First-principles data

## LiSi2P5 (No. 12)
r2SCAN+rVV10 results
density: 2.28 g/cm3
decomposition energy ΔE_d (compound minus competing phases): 46 meV per atom
cohesive energy of the solid: 3.88 eV per atom

## alpha-vanadium(V) oxide
r2SCAN+rVV10 results
density: 3.50 g/cm3
cohesive energy of the solid: 5.94 eV per atom
lab value: density 3.357 g/cm³, cohesive energy 5.68 eV per atom (atomization enthalpy at 298 K, from measured heats, thermochemical cycle)